First-principles data

crystal & system & theory & remark & result \\
\hline
gaseous GeH2(OH) & name: dihydrido(hydroxo)germanium & B2GP-PLYP-D3(BJ)//ωB97X-D3(BJ) & not checked against measurements & ionization energy without geometry relaxation 8.47 eV; adiabatic ionization energy (AIE) 7.46 eV; vertical EA 0.87 eV; adiabatic electron affinity 1.62 eV; anion VDE 2.39 eV \\
gaseous MoPhCl5 & name: pentachloro(phenyl)molybdenum & ωB97M-V//ωB97X-D3(BJ) & not checked against measurements & ionization energy without geometry relaxation 9.15 eV; adiabatic ionisation energy to the rearranged cation 6.24 eV; vertical EA 4.30 eV \\
gaseous CHF2CN & name: difluoroacetonitrile & PBE0-D3(BJ)//ωB97X-D3(BJ) & - & ionization energy without geometry relaxation 13.37 eV; adiabatic ionization energy (AIE) 12.77 eV \\
gaseous CaF & name: calcium monofluoride & CCSD(T)//ωB97X-D3(BJ) & not checked against measurements & ionization energy without geometry relaxation 5.89 eV; adiabatic ionization energy (AIE) 5.82 eV; vertical EA 1.04 eV; adiabatic electron affinity 1.06 eV; anion VDE 1.09 eV \\
gaseous SbH(NHMe)2 & name: hydridobis(methylamido)antimony & r2SCAN-D4//ωB97X-D3(BJ) & not checked against measurements & ionization energy without geometry relaxation 7.73 eV; adiabatic ionization energy (AIE) 7.45 eV \\
gaseous CdMe & name: methylcadmium & B2GP-PLYP-D3(BJ)//ωB97X-D3(BJ) & not checked against measurements & ionization energy without geometry relaxation 7.06 eV; adiabatic ionization energy (AIE) 7.01 eV; vertical EA 0.81 eV; adiabatic electron affinity 0.91 eV; anion VDE 0.94 eV \\
gaseous Mo(CO)4(PMe3) & name: tetracarbonyl(trimethylphosphine)molybdenum & B2GP-PLYP-D3(BJ)//ωB97X-D3(BJ) & not checked against measurements & ionization energy without geometry relaxation 7.70 eV; adiabatic ionization energy (AIE) 7.46 eV; vertical EA 1.22 eV; adiabatic electron affinity 1.41 eV; anion VDE 1.66 eV \\
gaseous AlH3(PH3) & name: trihydrido(phosphine)aluminium & B2GP-PLYP-D3(BJ)//ωB97X-D3(BJ) & not checked against measurements & ionization energy without geometry relaxation 10.22 eV; adiabatic ionization energy (AIE) 9.01 eV; EA (adiabatic, anion made up of loosely associated fragments) 0.04 eV; anion vertical detachment energy (anion consists of loosely bound fragments) 2.71 eV \\